1. Sc4Al3N7 (Cm), neutral Al vacancy (site 1 of 3), pure-element reservoirs, 42-atom supercell: GGA-PBEsol (remark: doubtful) formation energy 7.77 eV
2. YMn3Al4O12 (Im-3), Cd substitutional on Mn, 1/6 substitution: GGA-PBEsol (remark: not the ground state) substitution energy 2.92 eV
3. K3Ta2PbO9 (P-3m1), neutral Ta interstitial, 30-atom cell: TM density of states within about 0.4 eV of the Fermi level 0.081 states/eV per atom
4. RhNi3Si2 (Pmc21), (010) face, thickness t = 13.8 Å: optPBE-vdW computed band gap 0.00 eV